Computed values

Formula & Space group & Case & Method & Remark & Result \\
\hline
(010) surface of NiSi (indexed in Pnma with b as the shortest axis), initially clean, following adsorption of 10.6 bromine atoms per nm² & - & surface area of 1.13 nm² per cell & r²SCAN+rVV10 & a rebuilt layer, which a real surface needn't reach; the starting surface has a lower form & ⟨q$_{Bader}$⟩ before modification, surface Ni sites taking up 1 added Br -0.39 e; average Bader charge on surface Ni atoms with 1 added Br, after surface modification -0.27 e; mean d(Ni–Si) of intact back bonds, pre-modification, surface Ni receiving 1 added Br 2.286 Å; mean bond distance from surface Ni carrying 1 added Br to its back-bonded Si neighbours, intact bonds, after modification 2.259 Å \\
low-density non-crystalline InGaZnO$_4$ (mass density 4.75 g/cm³) & - & Zn atom (with a share of the trapped electrons; neighbours O at 1.87 and 1.95 Å; nearest metal Ga at 2.51 Å; 1.34 Å from the defect) at an O vacancy (charge 0; the missing O was bonded to 2 Ga and 1 Zn; nearest metals Zn at 1.3 Å, Ga at 1.6 Å, Ga at 1.7 Å, Ga at 3.5 Å and In at 3.8 Å) & LAK on r²SCAN geometries & such values missed their lab check; a learned potential made the glass & QCC C_Q for Zn-67 43.8 MHz; quadrupolar asymmetry parameter η$_Q$ 0.32 \\
gas-phase reaction InH2(NH2) → InH + NH3 & - & - & ωB97M(2)//PBE0-D3(BJ) & not checked against measurements & Δ‡H at 298 K (one step) 217.6 kJ/mol \\
H2 adsorbed on Al/Ni-terminated NiAl(110) precovered with 7.5 Cl per nm² & - & 0.94 nm² cell & RPBE//rev-vdW-DF2 & the same calculation in rev-vdW-DF2 missed its lab check on clean surfaces; it binds differently on the clean surface & E$_{ads}$ − E$_{ads}$(clean surface), positive if weaker 0.05 eV \\
the gas-phase silylation MoOCl3 + Si2H6 → MoO(SiH3)Cl2 + SiH3Cl & - & - & ωB97M-V//ωB97X-D3(BJ) & not checked against measurements & Δ‡H at 298 K (doublet PES, referenced to separated reactants) 81.3 kJ/mol \\
polar orthorhombic Hf$_{0.5}$Zr$_{0.5}$O$_2$ (space group 29) with cation-site La at 6.25% and compensating O vacancies on 1.56% of the O sublattice & - & ε = -3% (biaxial), (111) film, Hf$_{15}$Zr$_{15}$La$_2$O$_{63}$ SQS supercell, uniform P reversal, oxygen moving across the cation planes via a Pbcm structure & HSE06 on r²SCAN+rVV10 geometries & - & computed band gap (at the transition state) 4.88 eV \\
B$_2$H$_6$ on β-Si$_3$N$_4$(0001) with surface coverages of 6.0 OH/nm² and 6.0 NH/nm² & - & associative (non-dissociative) adsorption at 0.67 nm⁻² & HSE06-D3//r²SCAN+rVV10 & not checked against measurements; the surface is metastable, as it has a lower form & adsorbate binding energy E$_b$ (more negative = stronger binding) -0.31 eV \\
germanium & No. 227 & silicon replacing germanium at the Shockley partial of 30° character, Burgers vector 1/6⟨112⟩, line along ⟨110⟩, glide plane (111), core structure: glide set, with its core atoms paired along the line, one defect per 16.1 Å of line & HSE06 on r²SCAN geometries & the same calculation in r2SCAN missed its lab check in Si; an electronic state is unsure & defect–dislocation interaction energy at defect charge q = 0, with attraction counted as positive 0.06 eV \\
amorphous mixed oxide of indium, gallium and zinc in the atomic proportions 3:2:1 & - & O atom (neighbours Ga at 1.81 Å (which has 4 O), In at 2.10 Å (5 O), In at 2.18 Å (5 O), In at 2.61 Å (6 O)), defect-free, melt-quenched sample 1 & LAK ΔSCF on r²SCAN geometries & not checked against measurements; a learned potential made the glass & O 1s core-level binding energy shift relative to the O average in the defect-free film 0.15 eV \\
reaction of the HF$_2$⁻ anion with Si(OH)$_3$–GeH$_3$ (model compound for SiGe) that cleaves the Si–Ge linkage in water & - & explicit solvation by 3 further H2O, 1 mol dm⁻³ etchant, by an associative mechanism & ωB97M-V/SMD//B3LYP-D4 & this method missed its lab check & free energy of the pre-reaction complex with respect to the isolated reactants at 25 °C 10.5 kJ/mol; ΔG‡(TS1) vs. separated reactants (Si–F formation + H transfer, 25 °C) 40.2 kJ/mol; relative free energy ΔG of the adduct IM1 at 25 °C (separated reactants taken as zero) 29.0 kJ/mol; free-energy change from the separated reactants to the second transition state (Si–Ge bond scission accompanied by hydrogen transfer) at 25 °C 38.3 kJ/mol; G$_{rel}$ of intermediate 2 after bond scission and attachment of a new group to the center (25 °C, reference: separated reactants) 16.6 kJ/mol; ΔG of the product complex vs. separated reactants (25 °C) -99.5 kJ/mol \\
HgBa & No. 221 & relaxed using the r2SCAN functional & LAK + Boltzmann transport with a constant mean free path & not checked against measurements & transverse orbital magnetoresistance Δρ/ρ at Bλ = 100 T nm (averaged over three axes) 0.36 %; transverse orbital magnetoresistance Δρ/ρ at Bλ = 1000 T nm (averaged over three axes) 23 %; orbital Δρ$_∥$/ρ$_0$ averaged over three axes at Bℓ = 100 T·nm 0.055 %; orbital Δρ$_∥$/ρ$_0$ averaged over three axes at Bℓ = 1000 T·nm 2.0 % \\
Si$_{0.5}$Ge$_{0.5}$(100)-(2×1) with the dangling bond of every dimer atom saturated by one H & - & surface Si atom (bonded to Si and Ge, and to 2 O of the adsorbate; 0.1 Å above the adsorbate-free surface's top heavy atom) beside reacted H2O2 (split into 2 × OH (on Si)), adsorbate coverage of 0.82 per nm² & r²SCAN+rVV10 & one random arrangement of the alloy; other products may be lower & Si–Si bond length 2.36 Å; bond distance R(Si–Ge) 2.40 Å; smallest r(Si–O) to the adsorbed species 1.64 Å; d$_{max}$(Si–O) to the adsorbate 1.65 Å \\